Calculated properties

Within optB88-vdW//rev-vdW-DF2, TiF4 adsorbed on Si-terminated C54-TiSi2(111) precovered with 10.3 Cl per nm² (1.36 nm² cell) (remark: the same calculation in rev-vdW-DF2 missed its lab check on clean surfaces; the surface itself rearranges; the layer rearranges into a lower form than its reference; may include a further rebuilding of the surface) is found to have a chemisorption or physisorption energy (negative if bound) of -0.45 eV and a ΔΔE_ads vs. clean surface (positive = weaker binding) of -0.15 eV.
the CH₃ adsorbate on the aluminum-terminated (110) face of Al₃Ta already covered by 17.2 additional aluminum atoms per square nanometer (supercell area of 1.4 nm²) was studied in optB88-vdW//rev-vdW-DF2 (remark: the same calculation in rev-vdW-DF2 missed its lab check on clean surfaces; the surface itself rearranges), where its chemisorption or physisorption energy (negative if bound) equals -1.98 eV and its ΔΔE_ads vs. clean surface (positive = weaker binding) equals 0.16 eV.
MoF5 adsorbed on Mo(110) precovered with 14.3 Zn per nm² (1.12 nm² cell) was studied in rev-vdW-DF2 (remark: this method missed its lab check on clean surfaces), where its chemisorption or physisorption energy (negative if bound) equals -1.21 eV.
Within ωB97M-V//r²SCAN+rVV10, EtSH adsorbed on hydroxylated tetragonal SrTiO3(001), SrO-ended, with 3.3 OH that bridge two Sr and 3.3 lattice OH per nm² (coverage 0.83 per nm², intact) (remark: not checked against measurements; the real surface's reconstruction is left out; the surface is metastable, as it has a lower form; at best metastable, as a reacted form is lower in r2SCAN+rVV10) is found to have an E_slab+ads − E_slab − E_ads,free of -0.76 eV.